First-principles data

HSE06 run on MoVC2 (P-3m1), (10-10) surface, 9.9 Å film finished: E_vac − EF = 4.67 eV
HISS+SOC run on HgK2SeTe (No. 11), (100) surface, 15.9 Å thick finished: theoretical minimum vertical band gap = 1.939 eV